Computed values

r2SCAN predicts that SrNbAsO6 in P312 has a bulk modulus of 110 GPa.
r²SCAN+rVV10 predicts that monoclinic Ag₂In₂Te₃S in C2, #5 has a field gradient Vzz (Ag) of -4.36 ×10²¹ V/m², a field gradient's asymmetry (Ag) of 0.55, a field gradient Vzz (In) of -1.19 ×10²¹ V/m², a field gradient's asymmetry (In) of 0.78, a quadrupole coupling size (In) of 22.2 MHz and a highest NQR line (In) of 3.52 MHz.
r²SCAN+rVV10 shifted to the HSE06 gap predicts that Rb2Er2TeS6 in C2/m has a refractive index at long wavelengths of 2.47, an electronic permittivity of 6.08, a refractive index at 589 nm of 2.71, a birefringence at long wavelengths of 0.232, a birefringence at 589 nm of 0.339 and a Abbe number of 6.6.
r2SCAN predicts that cubic UOs₃ in Pm-3m, #221 has an absorption of a small sphere in water (400 to 700 nm) of 6.3 μm²/μm³ and an absorption of a small sphere in water (700 to 1350 nm) of 4.1 μm²/μm³.